{"formula": "PbGeSi₆C₆Sn₂", "sg": "Pm", "xc": "LDA", "density of states within about 0.4 eV of the Fermi level [states/eV per atom]": 0.167}
{"formula": "Pt3CuAl8", "sg": "Cmmm", "case": "Sn substituting for Al (next to 4 Pt), 1 in 16", "xc": "PBEsol", "density of states within about 0.4 eV of the Fermi level [states/eV per atom]": 0.366}
{"formula": "Sr₃ZrTiRuO₉", "sg": "P3m1", "case": "La_Sr defect (site 2 of 3), 11.1% La substitution", "xc": "PBEsol", "density of states within about 0.4 eV of the Fermi level [states/eV per atom]": 0.218, "spin polarisation near the Fermi level [%]": -60.15, "net spin moment of the cell [μB]": 5, "largest spin moment on one atom [μB]": 0.894}
{"formula": "tin carbide SnC", "sg": "R3m", "xc": "BLYP", "density of states within about 0.4 eV of the Fermi level [states/eV per atom]": 0.074}
{"formula": "ordered Hf₀.₅Ti₀.₅VZn₆", "sg": "I4/mmm", "xc": "PBE", "density of states within about 0.4 eV of the Fermi level [states/eV per atom]": 0.592, "energy of mixing from TiVZn6 and HfVZn6 in the P4/mmm structure [meV/atom]": 3.437, "shear modulus (Hill average) [GPa]": 50.29, "Young's modulus (Hill average) [GPa]": 130.5, "highest zone-centre vibration of the computed cell [cm⁻¹]": 252.5}
{"formula": "tungsten molybdenum boride WMoB", "sg": "P3m1", "case": "V_B× defect, supercell size: 27 atoms", "xc": "BLYP", "density of states within about 0.4 eV of the Fermi level [states/eV per atom]": 0.521}
{"formula": "WTiS₂Te₂", "sg": "P6̄m2", "xc": "PBE+D3(BJ)", "density of states within about 0.4 eV of the Fermi level [states/eV per atom]": 0.518, "spin polarisation near the Fermi level [%]": 8.05, "largest spin moment on one atom [μB]": 0.173}
{"formula": "fluorite-type NiSi₂", "xc": "r2SCAN", "density of states within about 0.4 eV of the Fermi level [states/eV per atom]": 0.265}
{"formula": "Ti2SiGe", "sg": "P-6m2", "xc": "PBEsol", "remark": "doubtful: the average over energy may be far from the value at the Fermi level itself, and can even change the other way", "density of states within about 0.4 eV of the Fermi level [states/eV per atom]": 0.586}
{"formula": "NbW2MoSe8", "sg": "Pmm2", "case": "Cl substituting for Se (next to 2 Mo and 1 W), 1 in 16", "xc": "PBE+D3(BJ)", "remark": "doubtful: the average over energy may be far from the value at the Fermi level itself, and can even change the other way", "density of states within about 0.4 eV of the Fermi level [states/eV per atom]": 0.316}
{"formula": "MnP-type PdGe", "sg": "Pnma", "xc": "r2SCAN+rVV10", "density of states within about 0.4 eV of the Fermi level [states/eV per atom]": 0.274}
{"formula": "Nb4CoP", "sg": "P4/mcc", "case": "neutral Co vacancy, 24-atom cell", "xc": "r2SCAN", "density of states within about 0.4 eV of the Fermi level [states/eV per atom]": 0.883}
{"formula": "thorium ruthenium boride ThRu₂B₂", "sg": "Fddd", "case": "Fe_Ru defect, 25% Fe substitution", "xc": "r2SCAN", "density of states within about 0.4 eV of the Fermi level [states/eV per atom]": 0.362}
{"formula": "HfPtSSe₃", "sg": "P3m1", "xc": "r2SCAN+rVV10", "density of states within about 0.4 eV of the Fermi level [states/eV per atom]": 0.098}
{"formula": "ordered Si₀.₅Ge₀.₅SSe", "case": "Sb_Ge defect in a sheet, 16.7% Sb substitution", "xc": "PBEsol", "density of states within about 0.4 eV of the Fermi level [states/eV per atom]": 0.162}
{"formula": "Zr2TaC2N", "sg": "I4/mmm", "case": "W substituting for Zr, 1 in 10", "xc": "r2SCAN", "density of states within about 0.4 eV of the Fermi level [states/eV per atom]": 0.282}